{"compound": "ZnCrO2", "space_group": "R-3m, No. 166", "method": "DFT (r2SCAN)", "net magnetization [μ_B/atom]": 0.64}
{"compound": "Pd2Pb", "space_group": "P63/mmc", "method": "EAM (force field)", "V/N [Å³ per atom]": 19.5}